| compound | space group | case | theory | DOS near E$_F$ (about ±0.2 eV) [states/eV per atom] | mean Fermi velocity ⟨v$_F$⟩ [10⁵ m/s] | ΔE vs. the undeformed cell [meV/atom] | mean in-plane stress σ$_∥$ (positive = tensile) [GPa] |
|---|---|---|---|---|---|---|---|
| gamma-TiCu | P4/nmm | -2.4% biaxial strain in the (110) plane | DFT (r2SCAN) | 0.546 | 4.092 | 15.47 | -7.799 |